DFT results

[WC] beta-Si3N4 (space group P63/m, No. 176), (0001) slab, 4.4 Å film: CBM depth below vacuum = 4.6 eV [lab value: Si3N4 (amorphous): electron affinity = 2 eV]
[DFT (PBEsol)] rhombohedral ordered Hf0.2Zr0.6Ti0.2N (space group R3m, No. 160): density of states within about 0.4 eV of the Fermi energy = 0.315 states/eV per atom
[r2SCAN+rVV10] orthorhombic Mg2Mn2N (space group Cmmm, No. 65), Cd_Mn (12-fold site), 1 in 12: density of states within about 0.4 eV of the Fermi energy = 0.426 states/eV per atom, spin polarisation in the vicinity of the Fermi level = -7.11 %, cell spin magnetic moment = 4.351 μB, largest on-site spin moment = 4.095 μB
[r2SCAN meta-GGA] strontianite (SrCO3) (space group Pnma, No. 62), (001) slab, 12.7 Å film: CBM depth below vacuum = 0.4 eV
[DFT (PBEsol)] α-Ti, (11-20) slab, 4.4 Å film: density of states within about 0.2 eV of the Fermi energy = 1.873 states/eV per atom
[DFT (PBEsol)] monoclinic La3YSc4O12 (space group Pm, No. 6): calculated bandgap = 4.0 eV
[DFT (PBEsol)] GeTiO3, two-dimensional (2D) nanosheet: length of lattice vector a = 4.982 Å, geometric thickness (center to center of the outermost atoms) = 4.062 Å
[DFT (PBE)] monoclinic Pd2PtNi3Ge2Si (space group Pm, No. 6): density of states within about 0.4 eV of the Fermi energy = 0.308 states/eV per atom, mixing enthalpy with respect to Pm Pt3Ni3Ge2Si and Pm Pd3Ni3Ge2Si = -12.48 meV per atom
[r2SCAN+rVV10] hcp Ir (space group P63/mmc), (10-10) surface, 9.5 Å film (remark: doubtful: it includes the strain energy of another functional's geometry): E_surf = 2.8 J/m²
[SCAN] monoclinic RbAuI3 (space group C2/m, No. 12), (100) slab, 11.7 Å film: calculated minimum direct energy gap = 1.052 eV
[WC] monoclinic ordered Sn0.5Ge0.5S (space group Cm, No. 8), (010) slab, 5.8 Å film: IP = 4.1 eV
[DFT (PBE)] rhombohedral La2FeAlO6 (space group R-3, No. 148), (11-20) slab, 11.1 Å film (remark: not the ground state): IP = 4.9 eV